Computed values

P4/mmm BaNb4O6(001) on I-42d CdSiAs2(101)
functional: r2SCAN+rVV10
minimum interfacial distance: 2.30 Å
potential step due to the interface dipole: -3.38 eV

P63/mmc CrSb(0001) on Fm-3m Ir(111)
functional: r2SCAN+rVV10
ideal work of separation (W<sub>sep</sub>): 3.55 J/m^2
minimum interfacial distance: 2.43 Å
Φ(film) − Φ(substrate): -2.14 eV

YGa<sub>2</sub>/AlSb (110) interface
functional: r2SCAN with HSE06 band edges
remark: this method failed its lab check
n-type barrier height: 0.82 eV
p-type barrier height: 0.75 eV

cubic Si (100)/tetragonal ZnGeAs<sub>2</sub> (100) stack, lattice match 2
functional: r2SCAN+rVV10 with HSE06 band edges
remark: this method missed its lab check
VBO (film relative to the substrate): -0.55 eV
CBO (film relative to the substrate): -0.45 eV

cubic ZnS (110)/sulvanite-type Cu<sub>3</sub>VSe<sub>4</sub> (110) stack
functional: r2SCAN+rVV10 with HSE06 band edges
VBO (film relative to the substrate): -1.42 eV
CBO (film relative to the substrate): 0.29 eV

rhombohedral MoS<sub>2</sub> (0001) covered by tetragonal Zr<sub>3</sub>Ge (110)
functional: r2SCAN+rVV10
remark: this method failed a lab check: work of separation
ideal work of separation (W<sub>sep</sub>): 2.58 J/m^2

cubic BAs (111)B covered by orthorhombic YGe<sub>3</sub> (001)
functional: r2SCAN+rVV10
remark: this method failed a lab check: work of separation
ideal work of separation (W<sub>sep</sub>): 1.79 J/m^2

Be<sub>0.4</sub>Ca<sub>0.6</sub>O/GaN
functional: r2SCAN with hybrid band edges
remark: a learned potential made the glass; this method failed a lab check: barrier for electrons
CBO (insulator relative to the semiconductor): 1.358 eV

Te substituting for As at the In<sub>0.5</sub>Al<sub>0.5</sub>As/In<sub>0.5</sub>Ga<sub>0.5</sub>As(001) heterointerface, 1.44×10¹⁴/cm²
functional: HSE06
bulk-to-interface segregation energy ΔE<sub>seg</sub> (In<sub>0.5</sub>Ga<sub>0.5</sub>As bulk reference): 0.06 eV
bulk-to-interface segregation energy ΔE<sub>seg</sub> (In<sub>0.5</sub>Al<sub>0.5</sub>As bulk reference): -0.21 eV
site-energy difference ΔE (In<sub>0.5</sub>Al<sub>0.5</sub>As interior − In<sub>0.5</sub>Ga<sub>0.5</sub>As interior): 0.27 eV

WGe<sub>2</sub>/6H-SiC (000-1) interface
functional: r²SCAN
energy per unit interface area: 2.10 J/m^2

tetragonal CuAlS<sub>2</sub> (101) covered by monoclinic ScAl<sub>3</sub>N<sub>4</sub> (010) [wurtzite (11-20)]
functional: r2SCAN+rVV10
ideal work of separation (W<sub>sep</sub>): 1.28 J/m^2
minimum interfacial distance: 1.83 Å
potential step due to the interface dipole: -1.14 eV

P-4m2 Ga2AsP(100) [zincblende (110)] on F-43m BeTe(110)
functional: r2SCAN+rVV10 with dielectric-dependent hybrid r2SCAN band edges
remark: not checked against measurements
VBO (film relative to the substrate): 0.16 eV
CBO (film relative to the substrate): -0.72 eV

hexagonal InGaO<sub>3</sub> (0001) covered by bcc K (110)
functional: r2SCAN+rVV10
minimum interfacial distance: 2.53 Å
potential step due to the interface dipole: -1.97 eV

α-B<sub>6</sub>O (01-12) covered by tetragonal Ba<sub>3</sub>SiO<sub>5</sub> (110)
functional: r2SCAN+rVV10
ideal work of separation (W<sub>sep</sub>): 2.41 J/m^2
minimum interfacial distance: 1.45 Å
potential step due to the interface dipole: -3.38 eV

P42/nmc Nb4O5(101) on Pmc21 AlInN2(110) [wurtzite (10-10)]
functional: r2SCAN+rVV10
minimum interfacial distance: 1.84 Å
potential step due to the interface dipole: -0.36 eV

Na as an interstitial at the interface of SiO2 on Si0.5Ge0.5(001), 0.81×10¹⁴ per cm²
functional: r²SCAN
remark: a nearly equal site gives another shift; includes band bending; an idealized interface; this method failed its lab check
upward shift of the SiO<sub>2</sub> band edges relative to those of Si<sub>0.5</sub>Ge<sub>0.5</sub> caused by the dopant: -1.29 eV

Ba<sub>3</sub>Si/ZrO<sub>2</sub> stack
functional: r²SCAN
remark: a learned potential made the glass
work function Φ of the detached electrode: 2.362 eV

cubic MgAl<sub>2</sub>O<sub>4</sub> (111)/rhombohedral MgB<sub>9</sub>N (0001) stack
functional: r2SCAN+rVV10 with HSE06 band edges
VBO (film relative to the substrate): -3.38 eV
CBO (film relative to the substrate): 1.53 eV

rhombohedral AlF<sub>3</sub> (01-12) covered by monoclinic HgCdO<sub>2</sub> (11-1)
functional: r2SCAN+rVV10
ideal work of separation (W<sub>sep</sub>): 0.79 J/m^2
minimum interfacial distance: 1.84 Å
potential step due to the interface dipole: -2.60 eV

Fe (110) bonded to polar orthorhombic hafnia-type ZrO<sub>2</sub> (210)
functional: r2SCAN+rVV10 with HSE06 band edges
n-type barrier height: 1.65 eV

Er<sub>3</sub>Si<sub>5</sub>/Si (001) interface, with Pd segregation
functional: r²SCAN
energy per unit interface area: 0.46 J/m^2

Sn impurity on the Ga site at the Pt(001)/GaAs(001) interface, 1.56×10¹⁴/cm²
functional: r²SCAN
remark: a lone dopant may differ; an idealized interface; this method failed its lab check on Si and Ge
energy for Ga-site substitution in the GaAs interior with respect to the main interfacial site: 1.42 eV
relative energy ΔE (substituting for Ga in GaAs atomic layer 7, main interface site = 0): 1.06 eV
E(Ga site, GaAs atomic layer 3) − E(main interface site): 0.47 eV
energy with respect to the main interfacial site when replacing gallium in the first atomic layer of GaAs: 0.00 eV

cubic TiC (100) covered by oP<sub>10</sub>-CrB<sub>4</sub> (100)
functional: r2SCAN+rVV10
ideal work of separation (W<sub>sep</sub>): 2.95 J/m^2
minimum interfacial distance: 1.49 Å
Φ(film) − Φ(substrate): 0.26 eV

Ta<sub>5</sub>Si<sub>3</sub>/6H-SiC (000-1) interface
functional: r²SCAN
energy per unit interface area: 2.59 J/m^2